DFT results

Q: What does PBEsol give for ordered In₀.₂Al₀.₈P₀.₄As₀.₆ [R3m, #160] (+1% uniaxial deformation along [0001])?
A: The hole effective mass mh* harmonically averaged over directions is 0.252 m_e, the E(ε) − E(0) is 0.879 meV/atom and the longitudinal stress in uniaxial tension (+) or compression (−) is 1.250 GPa.

Q: What does PBEsol give for Cs2LiVO4 [Cmc21] (-1% biaxial strain in the (001) plane) (remark: doubtful)?
A: The hole effective mass mh* harmonically averaged over directions is 3.986 m_e.